Calculated properties

## K₂Ag₂TiS₄ in P1
r2SCAN meta-GGA results
strong-absorption edge at α = 10 × 10⁴ cm⁻¹: 2.249 eV
reflectivity at 589 nm: 22.25 %
n(589 nm): 2.735
k at 589 nm: 0.347
n(193 nm): 1.853
k at 193 nm: 1.135